Simulation summary

| Crystal | Space group | Functional | Remark | Magnetization M [μB per atom] |
|---|---|---|---|---|
| praseodymium europium titanium oxide (PrEuTiO₄) | No. 4 | r2SCAN+U | 4f moments left out; the magnetic order is undecided | 1.14 |
| palladium telluride (PdTe₄) | No. 11 | r2SCAN+rVV10 | - | 0.00 |
| copper gallium vanadium nitride (CuGa₂VN₄) | No. 31 | r²SCAN | - | 0.00 |
| zinc iron oxide (Zn₃FeO₄) | No. 8 | r2SCAN+U | - | 0.00 |
| Cr6Co3NiSi2C2 | R-3m | r²SCAN | - | 0.00 |
| niobium manganese tin germanide (Nb₄Mn₈Sn₃Ge) | No. 221 | r²SCAN | - | 1.36 |
| ZnScO | P-3 | r²SCAN | - | 0.00 |
| lutetium aluminum oxide (LuAl₃O₆) | No. 63 | r²SCAN | - | 0.00 |
| bismuth ruthenium oxide (BiRuO₅) | No. 4 | r2SCAN+rVV10 | - | 0.00 |
| ZnAl2SnO6 | Pna21 | r2SCAN+rVV10 | - | 0.00 |
| LuFe4Si2 | Cmmm | r²SCAN | - | 1.28 |
| PtSnCO6 | P21 | r2SCAN+rVV10 | - | 0.00 |